Simulation summary

formula  system  theory  remark  result
shorted metal-ferroelectric-metal structure of Pca2_1 Hf0.5Zr0.5O2(001) with Ti-terminated TiN(111) as top and bottom electrodes  8 cation planes thick, ordered alloy, rock-salt TiN strained to fit the film, abrupt single-domain model, polarization counted from cubic fluorite, with 1 O removed for each outermost cation at its top interface, polarized toward the top interface  r²SCAN+rVV10  not checked against measurements; a band edge is near the Fermi level in r2SCAN+rVV10, so carriers may spill into the film  E_z in the film (+z along the out-of-plane polarization) -3.8 MV/cm
amorphous gallium zinc oxide (Ga:Zn = 5:1 in atomic ratio) with interstitial hydrogen  174-atom model no. 3, E_F = E_CBM, chemical potential from ½H2  DD-PBE0  a learned potential made the glass; the activation energy is too high, to judge by measurements  formation energy of the most stable site plus percolation barrier for migration, charge +1 1.66 eV
clean (100) facet of the cubic polymorph of TaN (distorted structure)  surface Ta atom (bonded to H and 5 N; 0.5 Å below the adsorbate-free surface's top heavy atom) beside reacted H2S (split into SH (on Ta) and H (on Ta)), θ = 0.65 nm⁻²  PBEsol ΔSCF on r²SCAN+rVV10 geometries  its lab check passed, but had no case like this; the thin slab distorts; the surface is metastable, as it has a lower form; the slab is probably too thin, so it may be 0.4 eV off; its calibration, in a metal, may not carry over; other products may be lower  Ta 4f7/2 core-level binding energy (CLBE, Fermi-level reference, aligned to one measured peak) 23.60 eV
vacuum-separated Hf0.5Zr0.5O2 (001) slab containing 6 cation layers and constructed from the monoclinic structure (space group P21/c)  ordering: alternating Hf/Zr planes, surface substitution: O → NH, 1 per face per cell, cell area: 27 Å²  r²SCAN on r²SCAN+rVV10 geometries  not checked against measurements  surface energy per unit area (mean of both faces, relative to the crystal and free NH3 and H2O at 0 K) 2.34 J m-2; energy above the monoclinic bulk (space group P21/c), with NH3 and H2O referenced to the free molecules at 0 K 648.5 meV per cation; bulk energy difference ΔE, parent phase minus monoclinic (P21/c) phase 0.3 meV per cation; ΔE_rxn of the bare slab with NH3, evolving H2O, per O exchanged for NH (negative if exothermic) 1.117 eV